- HfZrO4 (Pc), F on O's site next to Sr on Hf's site, polar orthorhombic phase, Hf and Zr in alternate (001) planes, charge -1, on the O site with 2 Hf at 2.04 to 2.13 Å and 1 Zr at 2.17 Å: r2SCAN (remark: such values missed their lab check) initial-state O 1s core-level binding energy shift relative to the pristine crystal for an atom 3.1 Å from the defect center -0.13 eV, initial-state O 1s core-level binding energy shift relative to the pristine crystal for an atom 3.2 Å from the defect center -0.63 eV, initial-state O 1s core-level binding energy shift relative to the pristine crystal for an atom 3.3 Å from the defect center -0.10 eV, initial-state O 1s core-level binding energy shift relative to the pristine crystal for an atom 3.4 Å from the defect center -0.13 eV, initial-state O 1s core-level binding-energy shift relative to the perfect crystal (single atom 3.5 Å from the defect center, lower value of the 2 inequivalent sites at that distance) -0.51 eV, initial-state O 1s core-level binding energy shift relative to the pristine crystal for an atom 3.5 Å from the defect center (higher value of 2 inequivalent site types at that distance) -0.16 eV
- (100) surface of TiN, initially bare, where 5.6 N per nm² are each replaced by 2 O, recoil ejection of TiO from the surface, kick along the outward normal to the group TiO as a whole with ligands that it shared with its neighbours, which has 3 Ti-N, 2 Ti-O and 1 O-Ti bonds to the surface and whose Ti lies 1.77 Å below the highest atom, 0.71 nm² cell at 0 K, one trajectory after a recoil of 13.95 eV: r²SCAN molecular dynamics local moment μ(TiO) (within atomic spheres, t = 75.96 fs) 1.28 μB, local moment μ(TiO) (within atomic spheres, t = 91.12 fs) 1.42 μB, local moment μ(TiO) (within atomic spheres, t = 107.36 fs) 1.48 μB, local moment μ(TiO) (within atomic spheres, t = 123.4 fs) 1.39 μB, local moment μ(TiO) (within atomic spheres, t = 142.74 fs) 1.23 μB, local moment μ(TiO) (within atomic spheres, t = 161.24 fs) 1.17 μB
- CuAu-I ordered GaInAs2 (P-4m2), interstitial Au (Au(i)) diffusion, an ordered alloy, path: the lowest for long-range travel within one plane, charge +1: r2SCAN (remark: a rival form or path lies close; not checked against measurements) ΔVm (> 0 if the migration barrier rises under compression) -6.0 Å3, slope of migration energy vs. tensile biaxial strain in the (001) plane 50 meV/%, minimum strain derivative of the migration barrier over orientations, for tensile strain under uniaxial stress along [100] of the tetragonal cell -26 meV/%, maximum strain derivative of the migration barrier over orientations, for tensile strain under uniaxial stress along [100] of the tetragonal cell 75 meV/%
- monoclinic ZrO2 (P21/c), F on O's site next to Nb on Zr's site, charge +1, spin 1/2, on the O site with 3 Zr at a mean 2.09 Å, about C1 symmetry, nucleus: O with 1 Nb at 2.14 Å and 3 Zr at 2.16 to 2.28 Å, 2.14 Å from the atom with the most spin: PBEsol on HSE06 geometries isotropic hyperfine parameter a for ¹⁷O 0.66 MHz, axial component of the ¹⁷O hyperfine tensor, (A∥ − A_iso)/2 -4.60 MHz, ¹⁷O quadrupolar coupling constant CQ -1.03 MHz, Voronoi atomic spin population ρ 0.037 electrons
- unsupported 8-cation-layer (011) slab cleaved from ferroelectric o-HfO2 (Pca21), polar axis c, with 1 × (F⁻ added on the positive face and H⁺ added on the negative face) per 37 Å² cell: PBEsol on r²SCAN+rVV10 geometries (remark: not checked against measurements; the bare film is only metastable) total-energy change per pair of compensating surface charges, relative to the bare film, with HF consumed (negative if favored) -3.368 eV
- Ge(111), with one H on each top Ge atom, etch step (*Ge)GeH2Cl + HF(g) + H2O(g) → *GeH + GeH2ClF(g) + H2O(g) (HF breaking the last Ge-Ge back bond, with H2O as the proton's relay), 1.25 nm² cell: r²SCAN+rVV10 zero-point vibrational energy (ZPVE) correction to the barrier height from the adsorbed state 0.01 eV, ZPE(TS) − ZPE(separated reactants) 0.16 eV, zero-point energy correction to the co-adsorption energy of the two reactant molecules 0.15 eV, zero-point contribution to ΔE_rxn from separated reactants to separated products 0.00 eV
- a-In–Ga–Zn–O with cation ratio In:Ga:Zn = 4:1:1, O atom (neighbours In at 2.07 Å (which has 5 O), In at 2.14 Å (4 O), In at 2.20 Å (6 O); 2.36 Å from the defect) at an O vacancy (charge +2; the missing O was bonded to 4 In; nearest metals In at 2.2 Å, In at 2.5 Å, In at 2.5 Å, In at 2.6 Å and In at 3.1 Å), 1 eV broadening, energy scale calibrated to ZnO's measured peak: LAK with a full core hole on r²SCAN geometries (remark: such values missed their lab check; a learned potential made the glass) O K-edge onset energy (σ = 0.25 Mb) 531.26 eV, O K-edge XAS centroid (528–548 eV) 538.12 eV, O K-edge XANES peak energy (peak 1 of 4) 533.8 eV, energy of the 2nd of 4 peaks in the O K-edge XANES 536.6 eV, O K-edge XANES peak position (peak 3 of 4) 538.8 eV, 4th peak energy in O K-XANES (of 4 peaks) 546.9 eV
- H transfer to the surface (SiH2I2* → SiHI2* + H*) on the Si-terminated (112) slab of tetragonal MoSi2 with a preadsorbed I layer of 5.6 atoms nm⁻², 1.24 nm² cell: rev-vdW-DF2 (remark: this method missed its lab check on clean surfaces' barriers; the barrier may be far too high, as the path may not begin at the reactant's lowest pose; the surface itself rearranges; the layer rearranges into a higher form than its reference, and a lower one may exist; the search may have missed a lower arrangement of the layer; the clean surface was searched harder than the layer) transition-state energy relative to that on the clean surface, both referenced to the gas phase 1.38 eV